Compound  Space group  System  Theory  Theoretical lowest direct band-gap energy E_dir [eV]  observed
Al8P5Sb3  Pm  (010) in-plane biaxial strain of +1.5%  B1WC  1.248  -
La2Se3  R-3c  -  AM05  2.340  La2Se3 (I-43d): band gap 2.3 eV